In$_4$AlGaN$_6$ in Pm; SevenNet-0 (machine-learned potential); modulus of rigidity (Hill average): 61.34 GPa; polycrystalline Young's modulus (Hill): 159.8 GPa; maximum phonon frequency at Γ (simulation cell): 627.3 cm⁻¹; enthalpy of mixing ΔH$_{mix}$ from the Pm end members In$_2$GaN$_3$ and In$_2$AlN$_3$: 0.592 meV atom⁻¹; isotropic Poisson ratio (VRH): 0.303; calculated Vickers hardness (empirical relation): 9.263 GPa
In2Al5P3Bi4 in R3m; r2SCAN; cell volume per atom: 28.4 Å^3/atom
V$_3$S$_3$SeTe$_2$ in Cm, on the lattice of Mo3S3SeTe2; r2SCAN (remark: doubtful: the gap is so narrow that the bands may be crossed or inverted); calculated E$_{gap}$: 0.13 eV
Mg3SSe2 in Immm, at 2.5 GPa; r2SCAN; frequency of the lowest Γ-point optical mode (negative values denote imaginary frequencies): 119.7 cm⁻¹; directionally averaged lattice thermal conductivity κ$_L$ at room temperature: 8.342 W/(m K); isotopically pure lattice thermal conductivity κ$_{pure}$ at room temperature, averaged over x, y and z: 8.552 W/(m K)
Cd4ZnS5 in R3m; SevenNet-l3i5+D3(BJ) (machine-learned potential); K$_0$: 62 GPa
MoCo2 in Immm, +3% biaxial strain in the (001) plane; r2SCAN; lattice parameter a: 2.674 Å; cell parameter along the b axis: 3.768 Å; cell length c: 7.625 Å; mass density: 9.244 g cm⁻³; average nearest-neighbor distance: 2.512 Å; shortest Co–neighbor distance in the first coordination shell: 2.512 Å
CaPbHf2O6 in Imm2; r2SCAN+rVV10; cell volume per atom: 13.3 Å^3/atom
CoCu$_3$ in C2/m; EAM (force field); cell volume per atom: 11.7 Å^3/atom
MgScIrPt in F$\bar{4}$3m; PBEsol; cell volume per atom: 15.8 Å^3/atom
ordered Ba$_2$Zn$_{0.5}$Cd$_{0.5}$ in P2/m; PBEsol; DOS within ~0.4 eV of E$_F$: 1.011 states/eV per atom; maximum phonon frequency at Γ (simulation cell): 97.66 cm⁻¹; enthalpy of mixing ΔH$_{mix}$ from the I4/mmm end members Ba$_2$Zn and Ba$_2$Cd: 6.336 meV atom⁻¹
Na$_2$SrPbCl$_6$ in R3, +3.38% shear strain between [11-20] and [1-100]; DD-RSH-CAM+SOC; calculated E$_{gap}$: 6.35 eV
L10 NiFe in P4/mmm, +1.5% biaxial strain in the (110) plane; PBEsol (remark: without LO-TO splitting); highest-frequency Γ mode without LO–TO splitting: 292 cm⁻¹
AgCuIn$_2$ in I4/mmm; r2SCAN-L; calculated E$_{gap}$: 0.00 eV
ordered Al$_{0.5}$Ga$_{0.5}$N in P4/mmm; HSE06+BSE; index of refraction n at a wavelength of 589 nm accounting for electron-hole attraction: 2.440
Cs$_2$SrOsO$_6$ in Fm$\bar{3}$m; SevenNet-l3i5+D3(BJ) (machine-learned potential); K$_0$: 70 GPa
ordered Rb$_{0.5}$Na$_{0.5}$GeH$_3$ in Pm, on the lattice of KNaGe2H6; PBEsol; calculated E$_{gap}$: 2.16 eV